Crystal	Space group	System	Method	Remark	Result
SiO$_2$(101) (α-cristobalite) with 4.9 single silanols/nm², post-modified with 0.6 HCl/nm²	-	recoil ejection of H2O from the surface, H$_2$O launched outward along the normal with 0.7042 eV, all its atoms at one velocity, no covalent anchoring, O sitting 0.34 Å lower than the highest atom, cell area 1.63 nm², 0 K, one run	r²SCAN molecular dynamics	may be off, as the trajectory didn't conserve energy well	rise of the H2O (at 19.3 fs) 0.52 Å; rise of the H2O (at 40.3 fs) 1.02 Å; rise of the H2O (at 65.8 fs) 1.52 Å; rise of the H2O (at 95.8 fs) 2.00 Å
AlN(0001) after 2.0 HF per nm² adsorb on a surface having three Al–NH$_2$ and one Al–NH$_3$ per four top-layer Al atoms	-	in-plane supercell area: 1.00 nm2	r²SCAN+rVV10	the polar slab has an unscreened field	mean Bader charge before the modification (surface Al bonded to 1 F of the added atoms) 2.50 e; mean Bader charge after the modification (surface Al bonded to 1 F of the added atoms) 2.53 e; mean length of the intact back bonds to N before the modification (surface Al bonded to 1 F of the added atoms) 1.886 Å; mean length of the intact back bonds to N after the modification (surface Al bonded to 1 F of the added atoms) 1.878 Å
gallium zinc oxide (amorphous, 1 Ga per 5 Zn)	-	Zn atom (bonded to 4 O; to 5 O without the defect; 2.37 Å from the defect) at an O vacancy (charge +2; the missing O was bonded to 1 Ga and 3 Zn; nearest metals Zn at 2.3 Å, Zn at 2.4 Å, Zn at 2.5 Å, Ga at 3.1 Å and Zn at 3.4 Å)	DFT-r2SCAN	such values missed their lab check; a learned potential made the glass; includes a lasting rearrangement of the glass	quadrupole coupling C_Q of ⁶⁷Zn 19.7 MHz; field-gradient asymmetry η 0.40
alpha-alumina	-	calcium-copper pair ($\mathrm{Ca_{Al}}$–$\mathrm{Cu_{i}}$), q = 0	DFT-r2SCAN	-	Bader charge of Al (one atom 0.3 Å from the defect's centre) 2.48 e; Bader charge of O (mean over 3 atoms 1.7 Å from the defect's centre) -1.65 e; Bader charge of O (mean over 3 atoms 2.3 Å from the defect's centre) -1.62 e; Bader charge of O (mean over 3 atoms 3.5 Å from the defect's centre) -1.62 e; Bader charge of O (mean over 3 atoms 4.1 Å from the defect's centre) -1.65 e; Bader charge of Al (one atom 4.7 Å from the defect's centre) 2.51 e
Si0.5Ge0.5(100)-(2×1), with one H on each dimer atom, then modified (added O: 13.1 per nm²)	-	recoil ejection of SiO2(OH)2 from the surface, kick along the outward normal to the group SiO2(OH)2 as a whole with ligands that it shared with its neighbours, which has 1 O-Ge and 1 O-Si bonds to the surface and whose Si lies 1.80 Å below the highest atom, 1.22 nm² cell at 0 K, one trajectory after a recoil of 12.43 eV, the departing fragment being the kicked atoms with any ligands that hung on them, less any that have broken away	r²SCAN molecular dynamics	may be off, as the trajectory didn't conserve energy well	force pulling the departing fragment back (at 184.32 fs) 0.11 eV/Å
N at the Σ17 (530)[001] symmetric tilt grain boundary in bcc W	-	one solute atom per 0.88 nm²	DFT-r2SCAN	not checked against measurements	free-surface segregation energy from an interstitial site in bulk W (negative if bound) (solute at its most stable site on either fracture surface) -3.87 eV
Si2N2O	Cmc21	sinoite structure, axes c < b < a, in tension along [010], other stresses relaxed	DFT-PBEsol	the same calculation in r2SCAN missed its lab check	ideal tensile strength (first peak of the true stress) 49.5 GPa
cubic aluminum phosphide	-	interstitial hydrogen, q = -1, defect density 1×10²⁰ cm⁻³, without phonon-carrier scattering	HSE06 (partly with r²SCAN force constants) + T-matrix and Boltzmann transport	the same calculation in r2SCAN missed its lab check on dopants that give free carriers; the defect's scattering is probably a little low; rough, as an atom is too loosely held to be harmonic	reduction of the lattice thermal conductivity at 300 K 57 %; added thermal resistivity at 300 K 13 m K/kW
COOH/Ir(211) with 1.6 EtCp nm⁻² preadsorbed	-	periodic surface cell of 1.82 square nanometres	rev-vdW-DF2	this method missed its lab check on clean surfaces	formation energy (against H2O(g), CH4(g) and H2(g)) 0.62 eV
CH$_3$CH$_2$OH adsorbed on the Rh(111) surface precovered with 3.0 × 10^14 CH$_2$CHCH$_2$/cm²	-	periodic surface cell of 1.01 square nanometres	RPBE//rev-vdW-DF2	the same calculation in rev-vdW-DF2 missed its lab check on clean surfaces; it binds differently on the clean surface	change in adsorption energy from the clean surface (positive if weaker) 0.28 eV
reaction Co(Me-amd)2* + O* → Co(Me-amd)* + CH3NC(CH3)(O)NCH3* on Co(0001)	-	Me-amd: N,N'-dimethylacetamidinate	harmonic transition-state theory on r²SCAN+rVV10//rev-vdW-DF2	the same calculation in rev-vdW-DF2 missed its lab check on barriers; its magnetic state may differ from rev-vdW-DF2's; the saddle has no imaginary mode on a rigid slab; the barrier may be too low, as DFT didn't follow the whole path; DFT didn't follow the whole path	log10 of the forward rate constant in s⁻¹ (200 °C, per site at unit coverages) 0.6; log10 of the forward rate constant in s⁻¹ (300 °C, per site at unit coverages) 2.9; log10 of the forward rate constant in s⁻¹ (400 °C, per site at unit coverages) 4.5
Ru(C$_6$H$_6$)* → Ru* + C$_6$H$_6$* on the Al-terminated RuAl(100) surface with 9.3 Al nm⁻² preadsorbed	-	periodic surface cell of 1.07 square nanometres	harmonic transition-state theory on optB88-vdW//rev-vdW-DF2	the same calculation in rev-vdW-DF2 missed its lab check on clean surfaces' barriers; only an estimate, as no saddle converged	log10 of the forward rate constant in s⁻¹ (200 °C) 4.0; log10 of the forward rate constant in s⁻¹ (300 °C) 5.7; log10 of the forward rate constant in s⁻¹ (400 °C) 6.9; log10 of the backward rate constant in s⁻¹ (300 °C, per site at unit coverages) 9.5
hydroxyl-covered m-HfO$_2$($\bar{1}$11) with terminal OH at 2.3/nm², bridging OH at 2.3/nm² and H$_2$O at 2.3/nm²	-	C atom (bonded to O and 2 C) of intact adsorbed hexafluoroacetylacetone (enol), 0.76 nm⁻² coverage	r²SCAN+rVV10	at best metastable, as a reacted form is lower; a bond of the surface opens	bond length C-O 1.27 Å; shortest bond length C-C 1.38 Å; longest bond length C-C 1.54 Å; height above the adsorbate-free surface's top heavy atom 1.2 Å
bare ($\bar{1}$11)-oriented monoclinic ZrO$_2$ surface	-	ordered monolayer of the thiol C6H5F9S (R-SH → RS* + H*, R = 1H,1H,2H,2H-perfluorohexyl, H* on a surface anion)	r²SCAN+rVV10 on rev-vdW-DF2 geometries	not checked against measurements; a small difference, which magnifies errors; at one density or more, protons moved, so the layer isn't quite the equation's product	reaction energy per added molecule (on going from 2.25 to 3.38 per nm², negative if favourable) -1.2 eV
indium zinc oxide (amorphous, 2 In per 1 Zn)	-	O atom (bonded to 1 In and 2 Zn; 3.97 Å from the defect) at interstitial H (charge +1; as a hydroxyl; nearest metals In at 2.6 Å, In at 2.6 Å, In at 2.7 Å, Zn at 2.8 Å and Zn at 2.9 Å)	DFT-r2SCAN	such values missed their lab check; a learned potential made the glass	quadrupole coupling C_Q of ¹⁷O 5.10 MHz; field-gradient asymmetry η 0.32
Aurivillius-phase strontium bismuth tantalate	Cmc2$_1$, orthorhombic	phosphorus incorporated on the oxygen sublattice, Wyckoff position 8b, coordinated by 1 Ta at an average distance of 1.89 Å, chemical potentials referenced to the elemental phases (Δμ$_i$ = 0)	r²SCAN with HSE06 band edges	an unsure finite-size correction; not checked against measurements	formation energy with Fermi level in mid gap -4.16 eV; most stable charge with Fermi level in mid gap 7 e
the gas-phase protolysis Si(CH3)3(N(CH3)2) + PH3 → CH3N(CH3)Si(CH3)2PH2 + CH4	-	-	PBE0-D3(BJ)//ωB97X-D3(BJ)	-	reaction enthalpy at 298 K -31.9 kJ/mol
rock-salt AlN doped with 8.33 at.% Fe (cation basis)	-	no applied stress, one SQS realization with cell contents Al$_{44}$Fe$_4$N$_{48}$	r²SCAN+rVV10	this method missed its lab check; a structure wasn't relaxed in its final electronic state; an electronic state is unsure	energy relative to the wurtzite phase 305.6 meV per formula unit
monolayer of MgCl$_2$ stacked on an identically oriented PtS$_2$ monolayer in the AbC BcA arrangement	-	site letters run upward, cations lowercase and anions uppercase, layers constrained to equal in-plane lattice constants	HSE06 on r²SCAN+rVV10 geometries	not checked against measurements	valence band maximum relative to the vacuum above (at 0.50 of the way from Γ to K) -6.931 eV; share of the valence band maximum on layer 1 from the bottom 99 %; share of the valence band maximum on layer 2 from the bottom 1 %; conduction band minimum relative to the vacuum above (at 0.46 of the way from Γ to M) -4.298 eV; share of the conduction band minimum on layer 1 from the bottom 99 %; share of the conduction band minimum on layer 2 from the bottom 1 %
clean Ru(0001)	-	C atom (bonded to H, 2 C and Co, and to Ru of the surface; one of 4 alike) of intact adsorbed CoCp2, 0.99 nm⁻² coverage	PBEsol ΔSCF on r²SCAN+rVV10 geometries	its lab check passed, but had no case like this; may be in another magnetic state	core-level C 1s binding energy (from the Fermi level, calibrated to one measured line) 284.82 eV
periclase (magnesium oxide)	-	scandium-vacancy pair ($\mathrm{Sc_{Mg}}$–$\mathrm{V_{O}}$), charge 0, spin 1/2, about C2v symmetry, nucleus: Mg with 5 O at 2.10 to 2.12 Å, 4.08 Å from the atom with the most spin	DD-PBE0 on HSE06 geometries	-	quadrupole coupling eQVzz/h of ²⁵Mg 0.80 MHz; net spin on the atom (in its Voronoi cell) -0.022 electrons
diamond cubic silicon	-	gold-manganese pair ($\mathrm{Au_{Si}}$–$\mathrm{Mn_{i}}$), charge +1, spin 3/2, about C3v symmetry, nucleus: Mn with 9 Si at 2.51 to 2.77 Å and 1 Au at 2.57 Å, part of the defect and with the most spin	r²SCAN on HSE06 geometries	transition-metal guests' couplings missed their lab check; may be spin-contaminated; sensitive to the k-mesh; the orbital term is left out, and may be large	isotropic ⁵⁵Mn hyperfine coupling a 7.78 MHz; axial ⁵⁵Mn hyperfine coupling b (A∥ = a + 2b) -4.60 MHz
an extra La atom in organosilicate glass (SiCOH) with one methyl group to each Si	-	charge +1, mean over cells	DD-PBE0 on r²SCAN geometries	not checked against measurements; the glass is a bond-switching model; a saddle is unconfirmed; a lower path may be missing	barrier to migrate 10 Å from its lowest site 3.60 eV
O vacancy near the interface of amorphous SiO$_2$ on monolayer MoS$_2$	-	interface 1, depth 5.1 Å into a-SiO$_2$, 2 silicon neighbors	HSE06+D3(BJ)	one site in one model; not converged with the cell's size; this method missed its lab check	transition level above valence band of monolayer MoS2 (+2/0) 0.16 eV; transition level below conduction band of monolayer MoS2 (+2/0) 1.96 eV; transition level above valence band of amorphous SiO2 (+2/0) 2.89 eV; transition level below conduction band of amorphous SiO2 (+2/0) 4.59 eV